Simulation summary

## low-cristobalite SiO2(101) (single-silanol coverage: 4.9 nm⁻²), band of the rock of CH2 bonded to C and N (mixed with the skeletal bend at CH2 bonded to two C; the 4th highest in wavenumber of 4 such; one mode per cell) at the reacting site after the step O-H* + SiMe3(NC4H8) → O-SiMe2(NC4H8)* + CH4, 1.6 nm² cell
DFT-PBEsol results
remark: not checked against measurements; the product may have lower forms
IR intensity per cell with the field normal to the surface: 3.3 km/mol

## AlN(10-10) passivated with one NH2 group on every outermost Al and one H atom on every outermost N, band of the Al-N stretch of NH bonded to Al and Hf (one mode per cell) at the reacting site after the step N-H* + Hf(NMe2)4 → N-Hf(NMe2)3* + HNMe2, 0.9 nm² cell
DFT-PBEsol results
remark: not checked against measurements; the product may have lower forms; rough, from few k-points
in-plane infrared intensity Ix + Iy per cell: 150 km/mol

## (2×2)-O/Ru(0001), 0.25 ML in hcp hollow sites, band of the bend of CH bonded to two C and Ru (mixed with the skeletal bend at CH bonded to two C and Ru; the 7th highest in wavenumber of 7 such; 10 modes per cell) at the reacting site after the step RuCp2 → Ru(C5H5)* + C5H5*, 1.0 nm² cell
r2SCAN+rVV10 results
remark: not checked against measurements; the product may have lower forms
IR intensity per cell with the field normal to the surface: 30 km/mol

## clean (2 × 1) Ge(001) surface, band of the Ge-H stretch of GeH bonded to B and two Ge (one mode per cell) at the reacting site after the step BH3(g) → BH2* + H* (at the two atoms of one dimer (bare Ge and bare Ge)), 2.6 nm² cell
rev-vdW-DF2 results
remark: not checked against measurements; other bonds also changed, which the equation doesn't show; the product may have lower forms
IR intensity per cell with the field normal to the surface: 13 km/mol